Computed values

compound; symmetry; case; theory; remark; substitution energy [eV]
orthorhombic Ba4Ru3O10; Cmce; O-site N (NO) (site 1 of 4), 1 out of 20; r2SCAN+D3(BJ); doubtful: it includes the strain energy of another functional's geometry; 2.49
cubic Ti6Pt7Al16; Fm-3m; Pt-site Au (AuPt) (site 1 of 2), 1 out of 7; MS-PBEl; -; 1.76
orthorhombic ZnGaNO; Pca2_1; Ga-site Ti (TiGa), 1 out of 8; PET-OMAD-S+D3(BJ) (machine-learned potential); -; -1.72
monoclinic BeGePAs; Cc; P-site Sb (SbP), 1 out of 8; r2SCAN+D3(BJ); -; 1.16
Pb7S3Se4; C2/m; Cl substituting for S (site 1 of 2), 1 in 9; LDA; -; -0.26
rhombohedral La8As3Se5; R-3m; Se-site I (ISe) (site 1 of 3), 1 out of 10; LDA; doubtful: it includes the strain energy of another functional's geometry; 1.47
orthorhombic LiBeSb; Cmc2_1; Li-site Hg (HgLi), 1 out of 8; PET-OMat-S (machine-learned potential); -; 2.53
cubic Rb2NbCl6; Fm-3m; Nb-site vanadium, 1 out of 4; r²SCAN; doubtful: the run may have ended in a false, metastable or unconverged electronic or spin state; -0.99
LiUO3; R3c; Pb substituting for Li, 1 in 8; HSE06; doubtful: it includes the strain energy of another functional's geometry; 5.03
ZnBi2MnO6; R3; Hg substituting for Zn, 1 in 4; HSE06; -; 3.48
tetragonal ordered Mg0.375Cd0.375Zn0.25Se; P-4; Cd-site Sb (SbCd) (site 2 of 2), 1 out of 6; LDA; doubtful: it includes the strain energy of another functional's geometry; 2.66
orthorhombic pentaniobium trisilicide; Fmmm; Si-site Bi (BiSi) (site 3 of 3), 1 out of 12; HSE06; -; 4.48
trigonal NbWMoS6; P3m1; S-site Sb (SbS) (site 1 of 6), 1 out of 24; LDA; doubtful: it includes the strain energy of another functional's geometry; 2.09
tetragonal Pt3Al; P4/mbm; Al-site Pb (PbAl), 1 out of 8; vdW-DF-cx; doubtful: it includes the strain energy of another functional's geometry; 2.91
hexagonal Ta2MoN3; P-6m2; N-site C (CN) (next to 6 Ta), 1 out of 12; PBEsol; -; 1.02
hexagonal Mg2Ga; P6_3/mmc; Mg-site In (InMg), 1 out of 36; WC; doubtful: it includes the strain energy of another functional's geometry; 0.00
monoclinic ordered W0.75Mo0.25S0.5Se1.5; Cm; W-site Nb (NbW) (next to 6 Se), 1 out of 6; vdW-DF-cx; doubtful: it includes the strain energy of another functional's geometry; -0.92
orthorhombic Hf3AlN; Cmcm; Hf-site Bi (BiHf) (15-fold site), 1 out of 18; PBEsol; -; 3.11
orthorhombic lead(II,IV) oxide; Pbam; Pb-site Na (NaPb) (site 1 of 2), 1 out of 12; r2SCAN+rVV10; -; 2.70
tetragonal RuRh2Al3; P4/mmm; Al-site Zn (ZnAl) (8-fold site), 1 out of 12; r²SCAN; -; 1.37
monoclinic TaPd3; P2_1/m; Pd-site Ni (NiPd) (site 4 of 4), 1 out of 24; rMS-RPBEl; doubtful: it includes the strain energy of another functional's geometry; 0.43
Cd2Zn2S3Te; R3m; I substituting for Te, 1 in 4; HSE06; doubtful: it includes the strain energy of another functional's geometry; 0.90
Chevrel phase CaMo6S8; -; S-site Se (SeS) (next to 1 Ca and 3 Mo), 1 out of 16; HSE06; doubtful: it includes the strain energy of another functional's geometry; 0.55
CaTlTeI; -; I-site Br (BrI) in a sheet, 1 out of 9; PBEsol; -; -0.52